Calculated properties

We ran HSE06 on r2SCAN+rVV10 geometries on polar o-ZrO$_{2}$ with 12.5% of the cations replaced by Sc and 3.12% of the O sites left vacant as compensation (Zr$_{28}$Sc$_{4}$O$_{62}$ SQS supercell, one configuration, matched to the polar phase's (001) plane at +2% biaxial strain, own lowest-energy orientation) (remark: not checked against measurements; the polar phase is strongly distorted) and found that its energy of the highest filled state with respect to the polar Pca2_1 film's, with the anions as the alignment reference is -0.01 eV and its ΔE$_{CBM}$ vs polar Pca21 film (anion alignment) is 0.01 eV.
When polar o-HfO$_{2}$ with 12.5% of the cations replaced by Al and 3.12% of the O sites left vacant as compensation (Hf$_{28}$Al$_{4}$O$_{62}$ SQS supercell, one configuration, matched to the polar phase's (001) plane at 0% biaxial strain, own lowest-energy orientation) is calculated with HSE06 on r2SCAN+rVV10 geometries (remark: not checked against measurements; a more distorted form of the stress-free polar phase is lower), the energy of the highest filled state with respect to the polar Pca2_1 film's, with the anions as the alignment reference is 0.00 eV and the ΔE$_{CBM}$ vs polar Pca21 film (anion alignment) is 0.00 eV.